DFT results

splitting of Si(CH₃)(OH)₂–OSiH₃ (a cluster mimicking low-k organosilica) at the Si–O bond by OH⁻ under aqueous conditions, 2 additional explicit water molecules, 1 M etchant, associative mechanism
functional: B3LYP-D4/C-PCM
remark: this method missed its lab check
ΔG(lower → upper point) at T = 25 °C using the barrier-determining pair from ωB97M-V: 68.7 kJ/mol